Simulation summary

* the gas-phase dissociative electron attachment e⁻ + V(NtBu)Cl3 → V(NtBu)Cl2⁻ + Cl: ωB97M-V//ωB97X-D3(BJ) (remark: not checked against measurements) minimum energy thermochemically required for the reaction at 0 K 0.86 eV
* reaction Fe(O2CH)2(g) + e⁻ → Fe(O2CH)(g) + O2CH⁻(g): CCSD(T)//ωB97X-D3(BJ) (remark: not checked against measurements; a ground state's spin is unsure) minimum energy thermochemically required for the reaction at 0 K 1.60 eV
* the gas-phase dissociative ionization e⁻ + LaEt2(OH) → LaEt(OH)⁺ (rearranged) + C2H5 + 2 e⁻: ωB97M-V//ωB97X-D3(BJ) (remark: not checked against measurements) minimum energy thermochemically required for the reaction at 0 K 7.32 eV
* gas-phase dissociative electron attachment e⁻ + SiMe2Ph → SiMe2 + Ph⁻: CCSD(T)//ωB97X-D3(BJ) (remark: not checked against measurements) minimum energy thermochemically required for the reaction at 0 K 2.08 eV
* gas-phase dissociative ionization e⁻ + Pd(OH)(hfac) → Pd(OH)⁺ + hfac + 2 e⁻, hfac: hexafluoroacetylacetonato: PBE0-D3(BJ)//ωB97X-D3(BJ) (remark: not checked against measurements) minimum energy thermochemically required for the reaction at 0 K 11.86 eV
* gas-phase dissociative electron attachment e⁻ + YH(OiPr)2 → Y(OiPr)2 + H⁻: ωB97M-V//ωB97X-D3(BJ) (remark: not checked against measurements) minimum energy thermochemically required for the reaction at 0 K 2.27 eV
* gas-phase dissociative electron attachment e⁻ + SbH(NEtMe)2 → Sb(NEtMe)2⁻ + H: ωB97M-V//ωB97X-D3(BJ) (remark: not checked against measurements) minimum energy thermochemically required for the reaction at 0 K 1.57 eV
* the gas-phase dissociative ionization e⁻ + Ni(OH)(hfac) → Ni(OH)⁺ + hfac + 2 e⁻, hfac: hexafluoroacetylacetonato: B2GP-PLYP-D3(BJ)//ωB97X-D3(BJ) (remark: not checked against measurements) minimum energy thermochemically required for the reaction at 0 K 13.01 eV
* reaction OsOCl4(g) + e⁻ → OsOCl3⁺(g) + Cl(g) + 2e⁻: CCSD(T)//ωB97X-D3(BJ) (remark: not checked against measurements; some of this molecule's thresholds have a large triples correction) minimum energy thermochemically required for the reaction at 0 K 11.64 eV
* reaction ZrCl3(O2CH)(g) + e⁻ → ZrCl2(O2CH)⁺(g) + Cl(g) + 2e⁻: CCSD(T)//ωB97X-D3(BJ) (remark: not checked against measurements) minimum energy thermochemically required for the reaction at 0 K 11.77 eV
* the gas-phase ion-pair formation e⁻ + SiF3(hmds) → SiF3⁻ + hmds⁺ (rearranged) + e⁻, hmds: bis(trimethylsilyl)amido: B2GP-PLYP-D3(BJ)//ωB97X-D3(BJ) (remark: not checked against measurements) minimum energy thermochemically required for the reaction at 0 K 8.63 eV
* gas-phase ionizing electron–YCl2(NiPr2) collision yielding YCl2 + NiPr2⁺ + 2e (fragment ion rearranged): PBE0-D3(BJ)//ωB97X-D3(BJ) (remark: not checked against measurements) minimum energy thermochemically required for the reaction at 0 K 8.45 eV